First-principles data

Rb2Pu3ZrO12 [Cm, no. 8] | DFT-r2SCAN | formation energy relative to the convex hull: 124 meV per atom | cohesive energy: 5.54 eV/atom | calculated density: 6.07 g/cm^3 | spin-orbit-corrected formation energy per atom: -2.788 eV/atom